Computed values

Compound, Symmetry, System, Method, Remark, Highest optical phonon frequency at Γ [cm^-1]
TiFe2AlO6, P4/mmm, -, SevenNet-l3i5 (machine-learned potential), without LO-TO splitting, 727
Se4WZr, #10, -, rVV10, without LO-TO splitting, 258
Co2Ni, C2/m, -, EAM (force field), without LO-TO splitting, 317
MgSSeSn, -, 2D sheet, DFT-PBEsol, without LO-TO splitting, 446